Calculated properties

3C-SiC(110) surface, 10.8 Å film, hydrogen-capped by PET-MAD-S 1.6 (machine-learned potential) => E_surf with the bulk solid and H₂ molecules as reference states 0.072 J/m²
hexagonal-diamond Ge(0001) surface, 13.2 Å film, hydrogen-capped by DFT (LDA) (remark: doubtful: it includes the strain energy of another functional's geometry) => E_surf with the bulk solid and H₂ molecules as reference states 0.268 J/m²
diamond cubic Si in Fd-3m, (111) surface, 12.5 Å film, hydrogen-capped by PET-OMat-S (machine-learned potential) => E_surf with the bulk solid and H₂ molecules as reference states 0.065 J/m²
ordered Sn₀.₂₅Si₀.₇₅(100) surface in Pmma, 5.9 Å film, hydrogen-capped by DFT (r2SCAN) (remark: doubtful: it includes the strain energy of another functional's geometry) => E_surf with the bulk solid and H₂ molecules as reference states 0.123 J/m²
SnSi2Ge3 in Imm2, (010) surface, 18.2 Å film, hydrogen-capped by DFT (LDA) (remark: doubtful: it includes the strain energy of another functional's geometry) => E_surf with the bulk solid and H₂ molecules as reference states 0.093 J/m²
wurtzite SnC(10-10) surface, 15.4 Å film, hydrogen-capped by DFT-PBEsol => E_surf with the bulk solid and H₂ molecules as reference states -0.163 J/m²
SnSi₅(11-20) surface in P3m1, 5.9 Å film, hydrogen-capped by DFT-PBEsol => E_surf with the bulk solid and H₂ molecules as reference states 0.128 J/m²
C in Fd-3m, (110) surface, 8.8 Å film, hydrogen-capped by DFT-PBEsol (remark: doubtful: it includes the strain energy of another functional's geometry) => E_surf with the bulk solid and H₂ molecules as reference states -0.835 J/m²
zinc-blende Si₀.₅Ge₀.₅(110) surface, 9.8 Å film, hydrogen-capped by PET-OMat-S (machine-learned potential) => E_surf with the bulk solid and H₂ molecules as reference states 0.157 J/m²
GeSi3 in Imm2, (010) surface, 12.8 Å film, hydrogen-capped by DFT-PBEsol => E_surf with the bulk solid and H₂ molecules as reference states 0.229 J/m²
ordered Sn₀.₅Ge₀.₅(10-10) surface in P-3m1, 3.7 Å film, hydrogen-capped by DFT (r2SCAN) => E_surf with the bulk solid and H₂ molecules as reference states 0.279 J/m²
Si₃GeSn₂(100) surface in I-4m2, 6.2 Å film, hydrogen-capped by PW91 (remark: doubtful: it includes the strain energy of another functional's geometry) => E_surf with the bulk solid and H₂ molecules as reference states 0.141 J/m²
ordered Sn₀.₂₅Si₀.₂₅Ge₀.₅(11-20) surface in R3m, 8.3 Å film, hydrogen-capped by PET-OMAD-S (machine-learned potential) => E_surf with the bulk solid and H₂ molecules as reference states 0.233 J/m²
alpha-Sn(001) surface, 11.4 Å film, hydrogen-capped by SevenNet-0 (machine-learned potential) => E_surf with the bulk solid and H₂ molecules as reference states 0.691 J/m²